Calculations on CaSc2Ir3 in P4/mmm with r²SCAN yield a density of states within about 0.2 eV of the Fermi energy of 0.380 states/eV per atom.
Calculations on Sr₃Ga₂SnPb in Imm2 (on the lattice of Sr3Ga2SnGe) with HSE yield a density of states within about 0.2 eV of the Fermi energy of 0.238 states/eV per atom.
With r2SCAN+SOC, we obtain for Sr₃Zn in P4/mmm a density of states within about 0.4 eV of the Fermi energy of 0.960 states/eV per atom.
Calculations on VMoN in P4/nmm with HSE yield a V/N of 10.8 Å^3/atom.
With PET-OMAD-S (machine-learned potential), we obtain for SrMg₂InSn in I4mm (+3.6% shear strain between [110] and [001]) a lowest ω_opt(Γ) (< 0 if imaginary) of 64.19 1/cm.
Calculations on epsilon-InSe in P-6m2 with HSE06+D3(BJ) (remark: doubtful: it includes the strain energy of another functional's geometry) yield an energy difference ΔE with respect to the R3m phase of -0.08 meV/atom.
Calculations on CaY₂SnN in P4/mmm with PET-MAD-S 1.6 (machine-learned potential) yield a V/N of 22.3 Å^3/atom.
With LDA, we obtain for Ga₃B₃As₄Sb₂ in P3m1 (on the lattice of Al3B3As4Sb2) a density of states within about 0.4 eV of the Fermi energy of 0.123 states/eV per atom.
Calculations on As₄O₇ in P1̄ with HSE06+D3(BJ) yield a calculated energy band gap of 3.92 eV.
Calculations on TaZnBi in I4/mmm with GGA-PBEsol yield a density of states within about 0.2 eV of the Fermi energy of 0.331 states/eV per atom, an isotropic shear modulus μ (Hill approximation) of 35.77 GPa, a Hill-averaged Young's modulus of 94.57 GPa, a stiffness matrix element C11 of 131.7 GPa, a stiffness matrix element C12 of 103.2 GPa and a stiffness matrix element C13 of 61.44 GPa.
Calculations on Rh₄TiAl₅ in P4/mmm with PET-OMat-S (machine-learned potential) yield a V/N of 14.1 Å^3/atom.
With SCAN+rVV10, we obtain for K₃RbF₄ in Cmmm (remark: doubtful: it includes the strain energy of another functional's geometry) an E_form of -2.96 eV per atom.
Calculations on HgPbS in Pmn2₁ with LDA yield a calculated energy band gap of 0.00 eV.
With GGA-PBEsol, we obtain for Ga₃AlAs₄ in R3m (on the lattice of Ga3AlP4) a lowest ω_opt(Γ) (< 0 if imaginary) of 42.17 1/cm.
Calculations on SrYAl₄ in F4̄3m (-0.5% biaxial strain in the (110) plane) with PET-OMAD-S (machine-learned potential) yield a V/N of 21.0 Å^3/atom.
Calculations on KNS₃ in R3m with PET-MAD-S 1.6 (machine-learned potential) (remark: without LO-TO splitting) yield a highest-frequency Γ mode without LO–TO splitting of 832 1/cm.